Calculated properties

Within LDA, the (001) surface of W<sub>2</sub>MoSi<sub>6</sub> in C222, No. 21 (6.6 Å thick film) is found to have an electron work function of 4.70 eV.